DFT results

Calculations on the lithium niobium oxide LiNbO3 [R3] (ordered R3 structure with 43% unlike-atom pairs) with PBE (remark: doubtful: it includes the strain energy of another functional's geometry) yield an energy relative to the R3c order of 121.5 meV/atom.
Calculations on LiTaO3 [R-3] (R3 order with 57% unlike pairs) with PBE yield an energy relative to the R3c order of 128.4 meV/atom.